Simulation summary

r2SCAN predicts that monoclinic Hg3Cd3Se2S4 (Cm) has an average electron effective mass of 0.06 mₑ.

optB88-vdW predicts that MgCd3As8 (C222) (remark: doubtful) has an average electron effective mass of 0.22 mₑ.

mTASK predicts that tetragonal CuYOTe (P4/nmm) has an average electron effective mass of 1.38 mₑ.

rev-vdW-DF2+U predicts that tetragonal MoLu2O6 (I-42m) has an average electron effective mass of 2.78 mₑ.

rVV10 gives triclinic PbSn5O8 (P-1) (remark: doubtful) an average electron effective mass of 0.93 mₑ.

r2SCAN+rVV10+SOC predicts that Mg3ZnSe4 (I-42m) has an average electron effective mass of 0.19 mₑ.

PBEsol gives rhombohedral SnNa2GeBr6 (R3) (remark: doubtful) an average electron effective mass of 0.58 mₑ.

r2SCAN+D4+SOC gives tetragonal Ga5NAs4 (I-4m2) an average electron effective mass of 0.05 mₑ.

SG4 predicts that trigonal Zn5HgMg2Se8 (P3m1) has an average electron effective mass of 0.09 mₑ.

PBEsol gives Al4N3P (I-42m) an average electron effective mass of 0.25 mₑ.

HSE06 predicts that trigonal Sn2TiSrBa2O9 (P-3m1) has an average electron effective mass of 0.41 mₑ.

HSE06 gives Cu2HgIn2Se5 (Cm) an average electron effective mass of 0.06 mₑ.